| compound | symmetry | case | expt. | method | remark | result |
|---|---|---|---|---|---|---|
| GeSc2SeTe3 | Imm2 | (100) surface, 8.6 Å film | - | DFT-PBEsol | - | surface energy 0.3 J/m² |
| SiGe | Iba2 | - | - | DFT-PBE | - | density 4.176 g/cm³; mean distance to the nearest neighbour 2.398 Å; lattice constant a 6.842 Å; lattice constant b 6.844 Å; lattice constant c 6.842 Å; mean distance from Si to its 4 nearest neighbours 2.430 Å |
| lithium hydroxide | - | v$_\text{H}^{0}$ center in a sheet, 24-atom simulation cell, with respect to the elemental phases | - | SCAN | doubtful: it includes the strain energy of another functional's geometry | formation energy 2.8 eV |
| 3R-MoSSe | R3m | sheet, 2 layers | - | DFT (LDA) | doubtful | ionization energy 5.8 eV |
| AuGa | Pnma | - | - | rSCAN | - | density of states within about 0.4 eV of the Fermi level 0.242 states/eV per atom |
| MnBiFe2O6 | R3 | - | - | DFT-PBEsol | not the ground state | volume 11 Å³ per atom |
| CdInAlO$_4$(11$\bar{2}$0) | R3m | 6.7 Å slab | - | PBE+D3 | - | ionization energy 6.0 eV |
| Cd2AsBr | R3m | - | - | PBE+D3(BJ) | - | lattice constant a 4.478 Å; lattice constant c 21.31 Å; density 5.110 g/cm³; mean distance to the nearest neighbour 2.643 Å; mean spacing of the layers 7.104 Å |
| Mg$_3$ZnSe$_4$ | Pm$\bar{3}$m | - | - | PET-OMat-S (machine-learned potential) | - | shear modulus (Hill average) 38.95 GPa; Young's modulus (Hill average) 95.53 GPa; highest zone-centre vibration of the computed cell 212.8 cm⁻¹; Poisson's ratio (Hill average) 0.226; longitudinal speed of sound in a polycrystal 4.902 km/s; transverse speed of sound in a polycrystal 2.916 km/s |
| CoZn | P6/mmm | - | - | DFT-PBE | - | lattice constant a 4.883 Å; lattice constant c 4.214 Å; density 7.116 g/cm³; mean distance to the nearest neighbour 2.473 Å; shortest distance between two atoms 2.442 Å |
| Pd5CdAs | P4/mmm | Pb substituting for As, 1 in 4 | - | DFT-r2SCAN | doubtful | density of states within about 0.4 eV of the Fermi level 0.381 states/eV per atom |
| fcc cadmium(001) | - | 9.0 Å slab | Cd (phase not stated): mean surface energy 0.675 J/m² (563 to 573 K) | SevenNet-0 (machine-learned potential) | - | surface energy 0.4 J/m² |
| molybdenum disulphide | - | sheet | - | DFT (LDA) | - | ionization energy 6.2 eV |
| TiCo(110) | Pm$\bar{3}$m | 6.2 Å slab | - | DFT-PBEsol | - | density of states within about 0.2 eV of the Fermi level 0.747 states/eV per atom; largest spin moment on one atom 0.201 μB |
| zinc-blende boron phosphide(110) | - | 11.3 Å slab | - | WC | - | electron affinity 5.2 eV |
| HfZrTiSe$_6$ | - | sheet | - | revPBE | - | ionization energy 5.3 eV |
| β-Ge3N4 | P63/m | - | a = 8.032, c = 3.078 Å (β); Ge3N4 (hexagonal): density 5.25 g/cm³ (powder, 298 K) | DFT-r2SCAN | - | lattice constant a 8.044 Å; lattice constant c 3.080 Å; density 5.271 g/cm³; mean distance to the nearest neighbour 1.834 Å; mean distance from Ge to its 4 nearest neighbours 1.837 Å |
| CuAl2-type CrSb2 | I4/mcm | - | CrSb2 (phase not stated): ordered moment 1.94 μB (for Cr, 4 K, neutron diffraction) | DFT-PBE | - | density of states within about 0.2 eV of the Fermi level 0.549 states/eV per atom; spin polarisation near the Fermi level 34.78 %; largest spin moment on one atom 2.234 μB |
| InGa$_3$TeSe$_3$ | P3m1 | v$_\text{Ga}^{0}$ center (next to 1 Ga and 3 Se), 32-atom supercell, -0.75% in-plane biaxial strain, (0001)-oriented in the ordered crystal's frame | - | PBE+D3(BJ) | doubtful | net spin moment of the cell 0.333 μB; largest spin moment on one atom 0.055 μB |
| ScInAl$_2$N$_4$(11$\bar{2}$0) | P3m1 | 8.3 Å slab | - | DFT (LDA) | - | ionization energy 5.1 eV |
| SrCaW$_2$O$_8$ | I$\bar{4}$ | Ta$_\text{W}$ center (site 1 of 2), sublattice concentration 1/4 | - | DFT-PBE | - | net spin moment of the cell 1 μB; largest spin moment on one atom 0.155 μB |
| HfZrSi2O8 | I-4m2 | - | - | DFT-PBE | doubtful: it includes the strain energy of another functional's geometry | formation energy -3.1 eV per atom |
| TaTe2 | P63/mmc | Se substituting for Te, 1 in 16 | - | r2SCAN+rVV10 | doubtful: it includes the strain energy of another functional's geometry | substitution energy -0.9 eV |
| Si$_7$Ge | P$\bar{4}$3m | v$_\text{Ge}^{0}$ center, Ge-rich case, periodic cell with 32 atoms | - | DFT-PBEsol | - | formation energy 3.6 eV |
| BaCl2 | P-62m | (10-10) surface, 6.9 Å film | - | DFT-PBEsol | - | surface energy 0.3 J/m² |
| Ga3As2Sb | P3m1 | Ge substituting for Sb (site 2 of 2), 1 in 6 | - | DFT-PBE | - | theoretical gap between filled and empty levels 0.000 eV |
| indium(10$\bar{1}$0) | P6$_3$/mmc | 8.6 Å slab | In (I4/mmm): work function 4.1 eV (approximate) | DFT-PBEsol | - | work function 3.9 eV |
| InAl$_3$N$_3$P | Cm | v$_\text{N}^{0}$ center (site 2 of 3), 24-atom simulation cell, with respect to the elemental phases | - | DFT-PBEsol | - | formation energy 2.9 eV |
| LiInSe2 | Pna21 | (010) surface, 12.8 Å film | bulk LiInSe2 (orthorhombic, Pna21): band gap 2.86 eV (direct) | PBE0@PBE | - | theoretical band gap 3.3 eV |
| ThAg$_2$(11$\bar{2}$0) | P6/mmm | 7.2 Å slab | - | PET-MAD-S 1.6 (machine-learned potential) | - | surface energy 1.3 J/m² |
| silver(001) | - | 6.2 Å slab | Ag (Fm-3m): mean surface energy 1.14 J/m² (crystal-vapor) | SCC-DFTB (tight binding) | - | surface energy 1.2 J/m² |
| CoNiGeSi(010) | Pmn2$_1$ | 10.5 Å slab | - | DFT-PBE | doubtful: it includes the strain energy of another functional's geometry | surface energy 2.0 J/m² |